Calculated properties

[revPBE] ordered Al₀.₅Ga₀.₅P (P4̄m2): energy of mixing from GaP and AlP in the F-43m structure = 2.126 meV/atom